We ran r²SCAN on trigonal Pt₃Cu₂ZnH₂ (space group P-3m1, No. 164) and found that its magnetization M is 0.00 Bohr magnetons per atom.
We ran r²SCAN on tetragonal Cs₂Rh₂CuZnAs₂S₂ (space group P-4m2, No. 115) and found that its computed band-gap energy is 0.00 eV.
When PtSiS3 (space group C2/m) (wavelength: 355, thickness: 2000, diameter: 50, bias: 3, gap: HSE06, bands: semilocal) is calculated with HSE06, with r2SCAN's spin-orbit correction, the computed bandgap of the photodiode absorber is 2.65 eV.
We ran GGA-PBEsol on cubic Y₄PtAu₃Sn₄ (space group P-43m, No. 215) and found that its modulus of rigidity is 41 GPa and its tensile modulus is 108 GPa.
When orthorhombic CuAsTe₂ (space group Pnma, No. 62) (temperature: 600, bands: hse06, carriers: holes, doping: 19) is calculated with r2SCAN's bands fitted to HSE06's (with spin-orbit coupling), the bandgap of the input band structure (HSE06 with SOC) is 0.55 eV.
We ran r²SCAN on trigonal OsBeGe (space group P3₁12, No. 151) and found that its bulk elastic modulus is 232 GPa.
We ran r²SCAN on trigonal PbNd₃Sn₃TaO₁₄ (space group P3₁21, No. 152) and found that its E_form is -2.71 eV per atom.
We ran r²SCAN on triclinic TiSnF₆ (space group P1, No. 1) and found that its bulk elastic modulus is 16 GPa.
We ran r²SCAN on rhombohedral YbMo₆S₈ (space group R-3, No. 148) and found that its bulk elastic modulus is 76 GPa.
We ran a photodiode's simulation (drift-diffusion, with HSE06's gap and AMSET on r2SCAN's bands) on orthorhombic ZrSnO₄ (space group Pca2₁, No. 29) (wavelength: 193, thickness: 1200, diameter: 40, bias: 3, gap: HSE06, bands: semilocal) and found that its photodetector bandwidth is 10.26 GHz, its quantum efficiency η at λ = 193 nm is 100 %, its bandwidth-efficiency product is 10.26 GHz and its saturation current density J_sat is 1960.5 A/cm².
We ran Boltzmann equation in the hybrid HSE06 on PtSnO4 (space group I41md) (temperature: 300) and found that its orientation-averaged phonon thermal conductivity at 300 K calculated with the HSE06 hybrid functional is 35.5 W/mK, its κL along the lowest-κ direction at 300 K (HSE06, BTE) is 29.27 W/mK, its ratio of maximum to minimum directional lattice thermal conductivity at 300 K from the Boltzmann transport equation with HSE06 is 1.64, its average fractional linewidth Γ/ω at T = 300 K from the HSE06 phonon BTE is 0.51 % and its coherence fraction κC/κL at 300 K (HSE06, BTE) is 1.24 %.
When Zn2AlPSe2 (space group Cmc21) (carriers: electrons) is calculated with PBEsol, with the gap widened to HSE06's, the ε∞ (scissor-corrected to the HSE06 gap) is 6.3 and the total (electronic + ionic) dielectric constant with the gap shifted to that of HSE06 is 9.1.